Simulation summary

When BaRhCuSb2 (space group P4/nmm) is calculated with r²SCAN, the hyperbolic bandwidth is 0.00 eV and the mean imaginary part of the interband dielectric function from 800 to 2500 nm is 27. We ran r2SCAN+rVV10 on rhombohedral LaYAs₂ (space group R3̄m, no. 166) and found that its 4p orbital population per As atom (occupied states) is 4.0 and its mean energy of the filled arsenic 4p states measured from the Fermi level is -1.90 eV. When rhombohedral Rb₃Y₃PuSe₈ (space group R3̄m, no. 166) is calculated with r2SCAN+rVV10, the Pu–Se nearest-neighbor distance is 2.84 Å, the Y–Se nearest-neighbor distance is 2.86 Å and the Rb–Se nearest-neighbor distance is 3.41 Å. We ran r²SCAN on orthorhombic PdCu₃Al₂ (space group Fddd, no. 70) and found that its shear modulus is 39.1 GPa, its elastic modulus (E) is 108 GPa, its Poisson's ratio ν is 0.38, its crystallographic density Dx is 7.54 g/cm³, its K is 156 GPa and its A^U is 22.